DFT results

compound, space group, case, functional, result
CsK₃Se₆, Cm, -, HSE06 hybrid DFT, calculated bandgap 1.57 eV
Ni₃In₂Bi₂, C2/m, "(110) facet, d_slab = 11.9 Å", r2SCAN meta-GGA, density of states within about 0.2 eV of the Fermi energy 0.542 states/eV per atom